crystal, system, theory, remark, "segregation energy at the most stable site, relative to a substitutional site in bulk Mo (negative = favorable segregation) [eV]"
Na at the Σ5 (210)[001] symmetric tilt grain boundary in bcc Mo, one solute atom per 0.89 nm², DFT (PBEsol), the same calculation in r2SCAN missed its lab check, -0.89